Calculated properties

When a Ga atom (neighbours O at 1.82, 1.82 and 1.88 Å; H at 1.64 Å; nearest metal Zn at 2.80 Å; 1.64 Å from the defect) at an O vacancy holding two H (charge 0; as two H on metals; the missing O was bonded to 2 Ga and 1 Zn; nearest metals Ga at 1.8 Å, Zn at 2.0 Å, Zn at 2.5 Å, Zn at 2.6 Å and Zn at 3.5 Å) in amorphous Ga-Zn-O with Ga:Zn = 1:2 is calculated with LAK ΔSCF on r2SCAN geometries (remark: not checked against measurements; a learned potential made the glass; includes a lasting rearrangement of the glass), the E_B(Ga 2p) − ⟨E_B(Ga 2p, defect-free film)⟩ is -0.15 eV.
When the reaction Al(C2H5)3* + IrF6* → Al(C2H5)3F* + IrF5* on Al/Ir-terminated IrAl(110) is calculated with r2SCAN+rVV10//rev-vdW-DF2 (remark: the same calculation in rev-vdW-DF2 missed its lab check; a bond is so stretched that an adsorbate may be little more than its pieces; the surface itself rearranges; the barrier may be far too high, as the path may not begin at the reactant's lowest pose; only an estimate, as no saddle converged), the E_act vs. separately adsorbed reactants is 0.66 eV.
When Mo(CO)6 adsorbed on a-Si₂N₂O surface with 1.7 NH₂ nm⁻², 3.4 OH nm⁻² and 3.4 NH nm⁻² (slab cell with a surface area of 1.18 nm²) is calculated with transition-state theory on HSE06-D3(BJ)//r2SCAN+rVV10 (remark: not checked against measurements; one patch of a glass that a learned potential made; the slab has a lower form), the k_B T² d ln k_des/dT for molecular desorption at 250 °C is 0.58 eV, the log10 of the first-order rate constant for molecular desorption in s⁻¹ at 150 °C is 9.9, the log10 of the first-order rate constant for molecular desorption in s⁻¹ at 250 °C is 11.3, the log10 of the first-order rate constant for molecular desorption in s⁻¹ at 350 °C is 12.2 and the log10 of the first-order rate constant for molecular desorption in s⁻¹ at 450 °C is 12.8.
When a Ga atom (with a share of the trapped electrons; neighbours O at 1.80, 1.88 and 1.90 Å; nearest metal Zn at 2.56 Å; 1.65 Å from the defect) at an O vacancy (charge 0; the missing O was bonded to 1 Ga and 3 Zn; nearest metals Zn at 1.5 Å, Ga at 1.7 Å, Zn at 1.8 Å, Zn at 2.5 Å and Ga at 3.3 Å) in amorphous Ga-Zn oxide (Ga:Zn = 1:1) is calculated with DFT-r2SCAN (remark: such values missed their lab check; a learned potential made the glass; the sign means little, as η is near 1), the ⁷¹Ga NMR quadrupolar coupling parameter C_Q is 17.5 MHz and the η_Q is 0.94.
We ran r2SCAN+rVV10 on an atom of chlorine adsorbed on SH- and H-functionalized Ge(100)-2×1 (one of each on every dimer, SH groups aligned on the same side of the row) (0.78/nm² coverage) (remark: a self-trapped state could be lower; the gap nearly closes, so it's sensitive to the cell and method) and found that its length of the shortest adsorbate-to-surface Cl-Ge bond is 2.87 Å and its shortest H···Cl hydrogen-bond distance (surface S-H donor) is 2.30 Å.
When gaseous RuI(CO)2 (name: dicarbonyliodoruthenium) is calculated with PBE0-D3(BJ)//ωB97X-D3(BJ) (remark: not checked against measurements; probably a little low, as the bonds to iodine come out too short), the vertical electron affinity (VEA) is 2.43 eV and the vertical detachment energy of the anion is 2.81 eV.
When [MoO₂(HPO₄)(H₂PO₄)(OH)(H₂O)]²⁻(aq) (distorted octahedral, singlet, ligand bound by 2 phosphoryl O, protonated at phosphoryl O ×3; ligand, in any protonation state: phosphate) is calculated with B3LYP-D4/C-PCM with no outer waters, the shortest bond length from Mo to the ligand's phosphoryl O is 1.953 Å, the longest bond length from Mo to the ligand's phosphoryl O is 2.317 Å, the molybdenum–oxo bond distance is 1.705 Å, the molybdenum–hydroxide bond length is 1.966 Å and the Mo–O distance to the aqua ligand is 2.328 Å.
When polar orthorhombic (Pca21) ZrO2 with Ca on 3.12% of the cation sites and compensating vacancies on 1.56% of the O sites (clamped to the polar phase's (001) plane at +2% biaxial strain, in its own lowest orientation, one quasi-random Zr31CaO63 cell) is calculated with r2SCAN+rVV10 (remark: not checked against measurements), the energy referenced to the polar Pca21 film is -14.4 meV per formula unit.
When gaseous RuF(CO)2 (name: dicarbonylfluororuthenium) is calculated with B2GP-PLYP-D3(BJ)//ωB97X-D3(BJ) (remark: not checked against measurements; a ground state's spin is unsure), the adiabatic ionization potential is 9.38 eV.
We ran HSE06-D3(BJ)//r2SCAN+rVV10 on the reaction Si* + F* + H(Me2amd)(g) → Si(Me2amd)* + HF(g) (Me2amd = N,N'-dimethylacetamidinate) at a top Si atom (originally bonded to 3 O and 1 F) on α-cristobalite SiO2(101) with 4.9 F per nm² (1.63 nm² cell) (remark: not checked against measurements) and found that its reaction energy of the ligand uptake step is 0.61 eV.
We ran DFT-r2SCAN on Sr-doped tetragonal (P42/nmc) Hf₀.₅Zr₀.₅O₂ with Sr on 3.12% of cation sites and compensating vacancies on 1.56% of O sites (fully relaxed, single Zr₁₆Hf₁₅SrO₆₃ SQS) (remark: not checked against measurements; the tetragonal cell is distorted, and is tetragonal only on average) and found that its ε_∞ (mean) is 4.82.
We ran PBE0-D3(BJ)/SMD//B3LYP-D4 on the aqueous cleavage of the Hf-N bond of Hf(NH2)3-NHHf(NH2)3 (a cluster model of a nitrogen-rich nitride of Hf) by H3PO4 (pathway with the entering group first bound to the metal, at 1 M etchant with 3 more explicit waters) (remark: this method missed its lab check; another path, with a much lower barrier, may be taken instead; the metal has fewer neighbors than in many solids, so may react far more easily than its film; the metal may hold too few waters; ωB97M-V's barriers on metals are below measured ones; forms with a further bridge, which can be much lower, were left out) and found that its Δ‡G at 25 °C (greatest increase from the reactants or any preceding local minimum) is 73.5 kJ/mol and its log10(k_Eyring/s⁻¹) per bond at 25 °C with 1 mol/L etchant is -0.1.
We ran DFT-PBEsol on Ir(111)-supported Ti5 cluster (adsorbed without reacting with the surface) (remark: the same calculation in r2SCAN+rVV10 missed its lab check) and found that its energy of the heaped or upright form less the flat-lying form is 2.44 eV.
When the gas-phase ion-pair formation e⁻ + Hf(SiMe3)Cl3 → Hf(SiMe3)Cl2⁺ (rearranged) + Cl⁻ + e⁻ is calculated with PBE0-D3(BJ)//ωB97X-D3(BJ) (remark: not checked against measurements), the 0 K thermochemical limit for the reaction is 8.03 eV.
When a rutile cell of 8 TiO₂ formula units with substitution of 2 Al for Ti and 2 Cl for O (lowest-energy arrangement identified, zero stress, space group Cm (No. 8), axes of the ideal rutile cell with a ≤ b) is calculated with r2SCAN+rVV10 (remark: not checked against measurements; the cell is polar, so this may be a frozen ferroelectric's response; undoped rutile TiO2 comes out much too soft; includes local shifts around the defects), the ionic contribution to the polarization based on formal charges is 23.4 μC/cm².
We ran ωB97X-D3(BJ) on the gas-phase reaction MoOF4 + Si(OH)(CH3)(OSiH3)2 → MoO(OSi(CH3)(OSiH3)2)F3 + HF (second reactant: a molecular model of a silanol beside a methyl; surface modeled: a low-k organosilicate) and found that its d(Mo-F) for the reacting bond of reactant 1 is 1.84 Å, its first-reactant Mayer bond order for the Mo–F bond that undergoes reaction is 0.90, its Hirshfeld charge of Mo in the first reactant is 1.13 e, its reacting H-O bond distance in reactant 2 is 0.96 Å and its BO_Mayer(H–O) of the reacting bond in reactant 2 is 0.93.